Computed values

At the the study of doping limits (r²SCAN+rVV10, against HSE06's band edges) level, SnAg2BaS4 (space group I222) shows a n-type doping limit below the conduction-band bottom of 0.71 eV and a p-type doping limit above the valence-band top of -0.90 eV.